Simulation summary

When the gas-phase silylation GeH4 + SiHCl3 → GeH3SiCl3 + H2 is calculated with ωB97M-V//ωB97X-D3(BJ), the Eckart tunneling correction factor for the highest transition state at 100 °C is 4.8, the Eckart tunneling correction factor for the highest transition state at 200 °C is 2.3, the Eckart tunneling correction factor for the highest transition state at 300 °C is 1.7 and the Eckart tunneling correction factor for the highest transition state at 400 °C is 1.5.

We ran ωB97M-V//ωB97X-D3(BJ) on the gas-phase abstraction Ti(CH3)2Cp2 + H → Ti(CH2)(CH3)Cp2 + H2 and found that its Eckart tunneling correction factor for the highest transition state at 100 °C is 3.2, its Eckart tunneling correction factor for the highest transition state at 200 °C is 2.1, its Eckart tunneling correction factor for the highest transition state at 300 °C is 1.6 and its Eckart tunneling correction factor for the highest transition state at 400 °C is 1.4.

We ran ωB97M-V//ωB97X-D3(BJ) on GeCl(CH₃)₃ + Al(CH₃)₃ → Ge(CH₃)₄ + Al(CH₃)₂Cl (gas-phase ligand exchange) and found that its Eckart tunneling correction factor for the highest transition state at 100 °C is 1, its Eckart tunneling correction factor for the highest transition state at 200 °C is 1, its Eckart tunneling correction factor for the highest transition state at 300 °C is 1 and its Eckart tunneling correction factor for the highest transition state at 400 °C is 1.

When the gas-phase proton-transfer reaction MoCl₂F₂ + HF → MoClF₃ + HCl is calculated with ωB97M-V//ωB97X-D3(BJ), the Eckart tunneling correction factor for the highest transition state at 100 °C is 1, the Eckart tunneling correction factor for the highest transition state at 200 °C is 1, the Eckart tunneling correction factor for the highest transition state at 300 °C is 1 and the Eckart tunneling correction factor for the highest transition state at 400 °C is 1.

We ran ωB97M-V//ωB97X-D3(BJ) on the gas-phase abstraction Rh(EtCp)(cod) + OH → Rh(cyclo[C(CH2CH2)CHCHCHCH])(cod) + H2O (cod: 1,5-cyclooctadiene) and found that its Eckart tunneling correction factor for the highest transition state at 100 °C is 1.3, its Eckart tunneling correction factor for the highest transition state at 200 °C is 1.2, its Eckart tunneling correction factor for the highest transition state at 300 °C is 1.1 and its Eckart tunneling correction factor for the highest transition state at 400 °C is 1.1.

We ran ωB97M-V//ωB97X-D3(BJ) on the gas-phase oxidative addition MoHCp(CO)2 + H2O → MoH2Cp(OH)(CO)2 and found that its Eckart tunneling correction factor for the highest transition state at 100 °C is 2.9, its Eckart tunneling correction factor for the highest transition state at 200 °C is 1.9, its Eckart tunneling correction factor for the highest transition state at 300 °C is 1.6 and its Eckart tunneling correction factor for the highest transition state at 400 °C is 1.4.

When the gas-phase reaction of Al(C₂H₅)₃ with CH₃C(O)OH to form Al(CH₃C(O)O)(C₂H₅)₂ by proton transfer and C₂H₆ elimination is calculated with ωB97M-V//ωB97X-D3(BJ), the Eckart tunneling correction factor for the highest transition state at 100 °C is 1, the Eckart tunneling correction factor for the highest transition state at 200 °C is 1, the Eckart tunneling correction factor for the highest transition state at 300 °C is 1 and the Eckart tunneling correction factor for the highest transition state at 400 °C is 1.

When the gas-phase reaction of NbI₅ with CH₃CH(CH₃)OH to form Nb(CH₃CH(CH₃)O)I4 by proton transfer and HI elimination is calculated with ωB97M-V//ωB97X-D3(BJ), the Eckart tunneling correction factor for the highest transition state at 100 °C is 1, the Eckart tunneling correction factor for the highest transition state at 200 °C is 1, the Eckart tunneling correction factor for the highest transition state at 300 °C is 1 and the Eckart tunneling correction factor for the highest transition state at 400 °C is 1.

When the formation of Rh(GeH₂Cl)Cl₂ from RhCl₃ and GeH₂ via gas-phase insertion is calculated with ωB97M-V//ωB97X-D3(BJ), the Eckart tunnelling correction κ at 100 °C for the highest transition state in the singlet channel is 1, the Eckart tunnelling correction κ at 200 °C for the highest transition state in the singlet channel is 1, the Eckart tunnelling correction κ at 300 °C for the highest transition state in the singlet channel is 1 and the Eckart tunnelling correction κ at 400 °C for the highest transition state in the singlet channel is 1.

We ran ωB97M-V//ωB97X-D3(BJ) on the gas-phase proton-transfer reaction ReCl₅ + H₂O₂ → Re(OOH)Cl₄ + HCl and found that its Eckart tunneling correction factor for the highest transition state at 100 °C is 1.8, its Eckart tunneling correction factor for the highest transition state at 200 °C is 1.4, its Eckart tunneling correction factor for the highest transition state at 300 °C is 1.3 and its Eckart tunneling correction factor for the highest transition state at 400 °C is 1.2.

We ran ωB97M-V//ωB97X-D3(BJ) on the gas-phase protolysis Ti(NH2)Br3 + NH3 → Ti(NH2)2Br2 + HBr and found that its Eckart tunneling correction factor for the highest transition state at 100 °C is 1, its Eckart tunneling correction factor for the highest transition state at 200 °C is 1, its Eckart tunneling correction factor for the highest transition state at 300 °C is 1 and its Eckart tunneling correction factor for the highest transition state at 400 °C is 1.

When the gas-phase protolysis Ti(N(CH3)2)2Cl2 + CH3OH → Ti(N(CH3)2)2(CH3O)Cl + HCl is calculated with ωB97M-V//ωB97X-D3(BJ), the Eckart tunneling correction factor for the highest transition state at 100 °C is 1.2, the Eckart tunneling correction factor for the highest transition state at 200 °C is 1.1, the Eckart tunneling correction factor for the highest transition state at 300 °C is 1.1 and the Eckart tunneling correction factor for the highest transition state at 400 °C is 1.1.

We ran ωB97M-V//ωB97X-D3(BJ) on the gas-phase ligand exchange SnH2Cl2 + BH3 → SnH3Cl + BH2Cl and found that its Eckart tunneling correction factor for the highest transition state at 100 °C is 1, its Eckart tunneling correction factor for the highest transition state at 200 °C is 1, its Eckart tunneling correction factor for the highest transition state at 300 °C is 1 and its Eckart tunneling correction factor for the highest transition state at 400 °C is 1.

We ran ωB97M-V//ωB97X-D3(BJ) on the gas-phase ligand exchange PtH(CH3)2Cp + BH3 → PtH2(CH3)Cp + BH2CH3 and found that its Eckart tunneling correction factor for the highest transition state at 100 °C is 1, its Eckart tunneling correction factor for the highest transition state at 200 °C is 1, its Eckart tunneling correction factor for the highest transition state at 300 °C is 1 and its Eckart tunneling correction factor for the highest transition state at 400 °C is 1.

When the gas-phase oxidative addition of GeH₄ to Pt(CH₂CHCH₂)₂ to form PtH(CH₂CHCH₂)₂(GeH₃) is calculated with ωB97M-V//ωB97X-D3(BJ), the Eckart tunneling correction factor for the highest transition state at 100 °C is 1, the Eckart tunneling correction factor for the highest transition state at 200 °C is 1, the Eckart tunneling correction factor for the highest transition state at 300 °C is 1 and the Eckart tunneling correction factor for the highest transition state at 400 °C is 1.

When the gas-phase oxidative addition Rh(MeCp) + CH3OH → RhH(CH3O)(MeCp) is calculated with ωB97M-V//ωB97X-D3(BJ), the Eckart tunnelling correction κ at 100 °C for the highest transition state in the singlet channel is 2.5, the Eckart tunnelling correction κ at 200 °C for the highest transition state in the singlet channel is 1.8, the Eckart tunnelling correction κ at 300 °C for the highest transition state in the singlet channel is 1.5 and the Eckart tunnelling correction κ at 400 °C for the highest transition state in the singlet channel is 1.3.

We ran ωB97M-V//ωB97X-D3(BJ) on the gas-phase oxidative addition Ir(hfac)(CO)2 + HI → IrH(hfac)I(CO)2 (hfac: hexafluoroacetylacetonate) and found that its Eckart tunneling correction factor for the highest transition state at 100 °C is 1, its Eckart tunneling correction factor for the highest transition state at 200 °C is 1, its Eckart tunneling correction factor for the highest transition state at 300 °C is 1 and its Eckart tunneling correction factor for the highest transition state at 400 °C is 1.

When the gas-phase reaction between Nb(CH₃)₃Cl₂ and atomic O yielding Nb(CH₂)(CH₃)₂Cl₂ and OH by abstraction is calculated with ωB97M-V//ωB97X-D3(BJ), the Eckart tunneling correction factor for the highest transition state at 100 °C is 3.3, the Eckart tunneling correction factor for the highest transition state at 200 °C is 2.2, the Eckart tunneling correction factor for the highest transition state at 300 °C is 1.7 and the Eckart tunneling correction factor for the highest transition state at 400 °C is 1.5.

When Ta(N(CH₃)₂)5 + Si₂H₆ → Ta(N(CH₃)₂)4(SiH₃) + SiH₃N(CH₃)₂ (silylation, gas phase) is calculated with ωB97M-V//ωB97X-D3(BJ), the Eckart tunneling correction factor for the highest transition state at 100 °C is 1, the Eckart tunneling correction factor for the highest transition state at 200 °C is 1, the Eckart tunneling correction factor for the highest transition state at 300 °C is 1 and the Eckart tunneling correction factor for the highest transition state at 400 °C is 1.

When the gas-phase abstraction Cu(acac)2 + Cl → Cu(CH₃C(O)CHC(CH₂)O)(acac) + HCl (acac: acetylacetonate) is calculated with ωB97M-V//ωB97X-D3(BJ), the Eckart tunneling correction factor for the highest transition state at 100 °C is 1, the Eckart tunneling correction factor for the highest transition state at 200 °C is 1, the Eckart tunneling correction factor for the highest transition state at 300 °C is 1 and the Eckart tunneling correction factor for the highest transition state at 400 °C is 1.

We ran ωB97M-V//ωB97X-D3(BJ) on the gas-phase abstraction Sb(N(CH3)2)3 + H → Sb(CH3NCH2)(N(CH3)2)2 + H2 and found that its Eckart tunneling correction factor for the highest transition state at 100 °C is 1.9, its Eckart tunneling correction factor for the highest transition state at 200 °C is 1.5, its Eckart tunneling correction factor for the highest transition state at 300 °C is 1.3 and its Eckart tunneling correction factor for the highest transition state at 400 °C is 1.2.

When the gas-phase protolysis MoCp2Cl2 + N2H4 → Mo(NH2NH)Cp2Cl + HCl is calculated with ωB97M-V//ωB97X-D3(BJ), the Eckart tunneling correction factor for the highest transition state at 100 °C is 1, the Eckart tunneling correction factor for the highest transition state at 200 °C is 1, the Eckart tunneling correction factor for the highest transition state at 300 °C is 1 and the Eckart tunneling correction factor for the highest transition state at 400 °C is 1.

We ran ωB97M-V//ωB97X-D3(BJ) (ωB97X-V for some structures) on Co(CH₂CHCH₂)(CO)₃ + BCl₃ → CoCl(CO)₃ + BCl₂CH₂CHCH₂ (gas-phase ligand exchange) and found that its Eckart tunnelling correction κ at 100 °C for the highest transition state in the singlet channel is 1, its Eckart tunnelling correction κ at 200 °C for the highest transition state in the singlet channel is 1, its Eckart tunnelling correction κ at 300 °C for the highest transition state in the singlet channel is 1 and its Eckart tunnelling correction κ at 400 °C for the highest transition state in the singlet channel is 1.

When the gas-phase proton-transfer reaction Hf(OH)I₃ + H₂O → Hf(OH)₂I₂ + HI is calculated with ωB97M-V//ωB97X-D3(BJ), the Eckart tunneling correction factor for the highest transition state at 100 °C is 1.2, the Eckart tunneling correction factor for the highest transition state at 200 °C is 1.1, the Eckart tunneling correction factor for the highest transition state at 300 °C is 1.1 and the Eckart tunneling correction factor for the highest transition state at 400 °C is 1.1.